Calculated properties

At the r2SCAN-D4//ωB97X-D3(BJ) level, the gas-phase dissociative electron attachment e⁻ + SnMe3(SiCl3) → SnMe3⁻ + SiCl3 (remark: not checked against measurements) shows a thermochemical threshold energy at 0 K of 1.25 eV.
At the r2SCAN+rVV10 level, Zr at the coincidence interface of Cu(111) with two sheets of graphene (one solute atom per 0.66 nm², matched at 12:13 surface cells, rotated by 16.1°, graphene strained by -1.5% and -1.5%) (remark: not checked against measurements; an idealized interface, with no sites tried inside the graphene) shows a segregation energy from a substitutional site in bulk Cu (negative if bound) (most stable site) of -1.14 eV.
According to HSE06 on r2SCAN+rVV10 geometries, Ti-alloyed polar Pca2₁ Hf0.5Zr0.5O2 with Ti on 6.25% of cation sites ((111) film at +1% biaxial strain, one quasi-random Hf15Zr15Ti2O64 cell, lowest unconstrained path found for polarization reversal in 32 formula units) (remark: not checked against measurements) has a switching barrier of 44.4 meV per formula unit.
At the RPBE + dilute-defect thermodynamics with r2SCAN vibrations level, Zr on Al's site paired with interstitial Al in Al3Zr (I4/mmm) (lowest such form found, D023 structure) (remark: not checked against measurements) shows a log10 of the equilibrium concentration per lattice site at 400 °C (stoichiometric crystal) of -24.1, a log10 of the equilibrium concentration per lattice site at 400 °C (0.2 at.% excess Al) of -31.3 and a log10 of the equilibrium concentration per lattice site at 400 °C (0.2 at.% excess Zr) of -18.2.